Computed values

formula, system, method, remark, result
Q³ α-cristobalite SiO₂(101) surface (4.9 SiOH nm⁻²), "band of the O-H stretch of hydrogen-bonded OH bonded to Si (the higher in wavenumber of 2 such; one mode per cell) at the reacting site before the step O-Ru(C5H5)(CO)2* + H2O → O-Ru(OH)(CO)2* + CpH (earlier: RuCpEt(CO)2 binds at O-H and loses Et as C2H6), cell area 1.6 nm²", r²SCAN+rVV10, such values missed their lab check in r2SCAN+rVV10, harmonic vibrational wavenumber ν̃ 3625 1/cm; harmonic wavenumber with deuterium substituted for hydrogen 2641 1/cm
"hydroxylated m-HfO₂(1̄11) surface (OH coverage: 2.3 nm⁻² terminal, 2.3 nm⁻² bridging)", "band of the bend of OH bonded to Hf (one mode per cell) at the reacting site before the step O-H* + MoF6 → O-MoF5* + HF, cell area 1.3 nm²", rev-vdW-DF2, "such values missed their lab check in r2SCAN+rVV10; other bonds also changed, which the equation doesn't show", harmonic vibrational wavenumber ν̃ 680 1/cm